First-principles data

PBE gives Hf4Zr4SiCN6 (P2/m) a volume per atom of 12.9 A^3/atom.